Simulation summary

[r2SCAN] amorphous Ga2O3, O atom (of a hydroxyl; neighbours Ga at 1.91 Å (which has 4 O), Ga at 2.05 Å (6 O), Ga at 2.30 Å (6 O); H at 0.976 Å; 0.98 Å from the defect) at interstitial H (charge +1; as a hydroxyl; nearest metals Ga at 2.3 Å, Ga at 2.4 Å, Ga at 2.7 Å, Ga at 2.7 Å and Ga at 3.0 Å) (remark: such values missed their lab check; a learned potential made the glass; the sign means little, as η is near 1): ¹⁷O NMR quadrupolar coupling parameter C_Q = -5.70 MHz, asymmetry ηQ of the quadrupole coupling tensor = 0.96
[LAK on r2SCAN geometries] amorphous gallium zinc oxide with an atomic Ga:Zn ratio of 2:1, O atom (bonded to 3 Ga at 1.94 to 1.99 Å), quenched sample no. 3, free of defects (remark: such values missed their lab check; a learned potential made the glass): ¹⁷O NMR quadrupolar coupling parameter C_Q = 3.26 MHz
[LAK on r2SCAN geometries] amorphous gallium zinc oxide with an atomic Ga:Zn ratio of 1:5, O atom (bonded to 4 Zn at 1.94 to 2.03 Å), quenched sample no. 4, free of defects (remark: such values missed their lab check; a learned potential made the glass): ¹⁷O NMR quadrupolar coupling parameter C_Q = -2.55 MHz
[LAK on r2SCAN geometries] amorphous In-Ga-Zn oxide (In:Ga:Zn = 2:1:1), O atom (bonded to 3 In at 2.12 to 2.20 Å), defect-free, quenched sample 8 (remark: such values missed their lab check; a learned potential made the glass): ¹⁷O NMR quadrupolar coupling parameter C_Q = 4.49 MHz